crystal	space group	functional	remark	energy of mixing from PbCO3 and SrCO3 in the R32 structure [meV/atom]
monoclinic Sr2PbC3O9	C2	AM05	doubtful: it includes the strain energy of another functional's geometry	-5.309